DFT results

Task: estimate the r2SCAN-D4//ωB97X-D3(BJ) result for gaseous AlPhCl2 (name: dichloro(phenyl)aluminium) (remark: not checked against measurements).
Answer: IP_vert 9.37 eV, adiabatic ionisation potential (AIP) 9.07 eV, adiabatic electron affinity 1.10 eV and vertical detachment energy (VDE) of the anion 2.16 eV

Task: estimate the r2SCAN+rVV10 result for tin-doped HfO2, monoclinic P21/c polymorph, 12.5% cation-site doping (zero stress, one Hf28Sn4O64 special quasirandom structure (SQS)).
Answer: effective CN of Sn 6.5, mean bond length around Sn 2.112 angstrom, effective CN of Hf 6.7, mean bond length around Hf 2.125 angstrom, effective CN of O 3.4 and mean bond length around O 2.125 angstrom

Task: estimate the HSE06 on r2SCAN geometries result for an In atom (bonded to 6 O; 3.86 Å from the defect) at an O vacancy (charge 0; the missing O was bonded to 2 Ga and 1 Zn; nearest metals Ga at 1.6 Å, Ga at 1.6 Å, Zn at 2.4 Å, Zn at 3.2 Å and Zn at 3.6 Å) in amorphous oxide with a metal composition of In:Ga:Zn = 1:1:2 (remark: such values missed their lab check, which had only other elements; a learned potential made the glass).
Answer: C_Q (e²qQ/h) of ¹¹⁵In -257 MHz

Q: What does HSE06 give for N on O's site in amorphous In-Ga-Zn oxide (In:Ga:Zn = 4:1:1) (mean over 4 sites with 3 In around the replaced O) (remark: a learned potential made the glass; not checked against measurements, and a related check on crystals missed)?
A: The (+/−) transition level above the valence band is 1.85 eV.